Calculated properties

hybrid DFT (HSE06) predicts that RbOsF6 (R-3) (on the lattice of KOsF6) (remark: without LO-TO splitting) has a highest Γ-point phonon frequency of 699 1/cm. DFT (PBEsol) predicts that rhombohedral Pb3GeSi6 (#160) (remark: without LO-TO splitting) has a highest Γ-point phonon frequency of 444 1/cm. hybrid DFT (HSE06) predicts that Ba2Ag2SeTeH2 (P4mm) (on the lattice of Ba2Ag2SeTeF2) (remark: without LO-TO splitting) has a highest Γ-point phonon frequency of 801 1/cm. DFT (PBEsol) predicts that Al3PAs2 (I-4m2) (+1.6% biaxial strain in the (110) plane, other dimensions held) (remark: without LO-TO splitting) has a highest Γ-point phonon frequency of 410 1/cm. MACE-MPA-0 (machine-learned potential) predicts that hexagonal LaAuSi (#186) (remark: doubtful; without LO-TO splitting) has a highest Γ-point phonon frequency of 237 1/cm. DFT (PBEsol) gives trigonal PtPbBiO6 (#149) (remark: without LO-TO splitting) a highest Γ-point phonon frequency of 554 1/cm. hybrid DFT (HSE06) predicts that tetragonal Sc2IrPd (#123) (remark: doubtful: differences from other cells or methods may come from unequal k-meshes, smearings or other settings; without LO-TO splitting) has a highest Γ-point phonon frequency of 315 1/cm. DFT (PBEsol) predicts that orthorhombic CaMg2CdO4 (#65) (-1.5% isotropic strain within the (001) plane) (remark: without LO-TO splitting) has a highest Γ-point phonon frequency of 580 1/cm. PET-OMat-S (machine-learned potential) gives orthorhombic V2Zn5Fe (#21) (lattice fixed to that of V2AlZn5) (remark: without LO-TO splitting) a highest Γ-point phonon frequency of 246 1/cm. DFT (PBEsol) gives hexagonal close-packed nickel (remark: without LO-TO splitting) a highest Γ-point phonon frequency of 307 1/cm. DFT (r2SCAN) predicts that SnSi3 (Pmmn) (on the lattice of GeSi3) (remark: without LO-TO splitting) has a highest Γ-point phonon frequency of 571 1/cm. DFT (LDA) predicts that ZrNi2Si2 (I4/mmm) (+2.4% biaxial strain in the (001) plane) (remark: without LO-TO splitting) has a highest Γ-point phonon frequency of 500 1/cm.